Simulation summary

With HSE03+SOC, we obtain for Rh2Pt(0001) surface (P-3m1) (6.6 Å thin film) an E_vac − EF of 5.06 eV.